crystal, space group, functional, result
K2LaCl5, Pnma, r2SCAN+rVV10, averaged K self-IFC 32 N/m; averaged La self-IFC 147 N/m; averaged Cl self-IFC 53 N/m
W₂CrTe₂Se₄, "Pc, #7", r2SCAN+rVV10, averaged Cr self-IFC 148 N/m; averaged W self-IFC 349 N/m; averaged Te self-IFC 111 N/m; averaged Se self-IFC 195 N/m
Pd₅Mn₃, "Cmmm, #65", r2SCAN, averaged Mn self-IFC 104 N/m; averaged Pd self-IFC 130 N/m
FeMnF₅, "C2/c, #15", r2SCAN+U, averaged Mn self-IFC 156 N/m; averaged Fe self-IFC 334 N/m; averaged F self-IFC 114 N/m